## SnGeSi$_4$ (Imm2, no. 44), (010) face, 4.0-Å-thick slab passivated with hydrogen
HSE06@PBE results
electron affinity: 2.87 eV